First-principles data

Q: What does ωB97M-V/SMD//B3LYP-D4 give for the fifth transition state in the aqueous cleavage of the Si-N bond of Si(NH2)2F-NHSiH3 (a cluster model of silicon nitride) by water (2 further explicit waters, in pure water, associative path; at this point: Si-N breaks)?
A: The Si-N Wiberg bond order (bond to the leaving group) is 0.17, the intrinsic atomic orbital charge on the central Si is 1.82 e and the intrinsic atomic orbital charge on the leaving N is -0.98 e.

Task: estimate the ωB97M-V/SMD//B3LYP-D4 result for the fifth transition state in the aqueous cleavage of the Si-N bond of Si(NH2)3-NH2 (a cluster model of silicon nitride) by water (helped by H2PO4⁻) (3 further explicit waters, etchant at 1 mol/L, associative path; at this point: 2 H transfers).
Answer: Si-N Wiberg bond order (bond to the leaving group) 0.57, intrinsic atomic orbital charge on the central Si 1.71 e and intrinsic atomic orbital charge on the leaving N -0.89 e